{"formula": "Sc2Se3", "case": "sheet, 2L, parallel orientation, Se eclipsing Se", "xc": "WC", "computed direct band gap [eV]": 1.860}
{"formula": "ZrCoGe", "sg": "Pnma", "xc": "optB88-vdW", "computed bandgap energy [eV]": 0.00}